Calculated properties

LaSe₂ in Immm, (1 0 0) surface, 6.4-Å-thick slab / r²SCAN (remark: doubtful) / work function 4.19 eV
Ba₂ScBiO₆ in R3̄, neutral Li in an interstitial position, 30 atoms per supercell / LDA (remark: doubtful: the moment doesn't fit the electron count, so bands are partly filled on this k-mesh) / net spin moment of the cell 0.623 μB / largest spin moment on one atom 0.117 μB
CaVCrB6 in Imm2 / MACE-MPA-0 (machine-learned potential) / transverse speed of sound in a polycrystal 6.201 km/s / elastic Debye temperature 963.8 K
Ti₄VGe₃ in I4/mcm, (1 0 1) surface, 11.1-Å-thick slab / LDA / density of states within about 0.2 eV of the Fermi level 1.080 states/eV per atom
ordered SnS₁.₆Se₀.₄ in C2/m / LDA (remark: doubtful: the k-points may have missed a band edge, or a crossing of bands) / mean electron effective mass 0.38 m_e
Hf₄ZrC₂N₃ in C2/m, (1 0 0) surface, 18.6-Å-thick slab / r²SCAN / work function 3.75 eV
LaAu₂In₂ in I4/mmm / SOGGA (remark: doubtful: it includes the strain energy of another functional's geometry) / formation energy -0.58 eV/atom
Fr3MnO4 in Imm2 / N12 / calculated gap between filled and empty levels 1.255 eV
Cu₂CdGeS₃Se in Cm / LDA (remark: doubtful: the gap is so narrow that the bands may be crossed or inverted) / calculated smallest direct gap 0.140 eV
Y₉In₃O₂ in P3̄m1, neutral Y monovacancy (14-fold site), 28 atoms per supercell / HSE06 / density of states within about 0.4 eV of the Fermi level 0.681 states/eV per atom
Nb₅Te₄ in I4/m, (1 1 0) surface, 21.8-Å-thick slab / PBEsol / surface energy 0.52 J/m2
Ta₅Pd in P1̄ / MS0 / density of states within about 0.4 eV of the Fermi level 0.738 states/eV per atom